First-principles data

Q: What does r2SCAN+U give for Sr2CoNbO6 (Fm-3m) (at 300 K)?
A: The median mean free path of heat-carrying phonons is 7.9 nm, the median group speed of heat-conducting phonon modes is 3.8 km s⁻¹ and the κ-weighted median phonon relaxation time is 2.3 ps.